Calculated properties

Rb2NaLiCa4I12 (C2/m); DFT (r2SCAN); formation energy per atom -1.74 eV atom⁻¹
FeNiP6 (C2/m); DFT (r2SCAN); formation energy per atom -0.40 eV atom⁻¹
Bi4 S2 Se1 (R$\bar{3}$m, no. 166); r²SCAN+rVV10; formation energy per atom -0.28 eV atom⁻¹
IrCuZn6 (P4/mmm); DFT (r2SCAN); formation energy per atom -0.16 eV atom⁻¹
trigonal potassium hexafluorogermanate; DFT (r2SCAN); formation energy per atom -3.00 eV atom⁻¹ [observed: formation enthalpy -2603 kJ/mol (298 K)]
Ba2 N1 Nb2 O5 (P4/mmm, no. 123); DFT (r2SCAN); formation energy per atom -2.84 eV atom⁻¹
Al1 B2 Co5 Zr2 (P4/mbm, no. 127); DFT (r2SCAN); formation energy per atom -0.50 eV atom⁻¹
Nb1 O14 Ra2 Sr2 Ta3 (Pmm2, no. 25); hybrid DFT (HSE06); formation energy per atom -3.08 eV atom⁻¹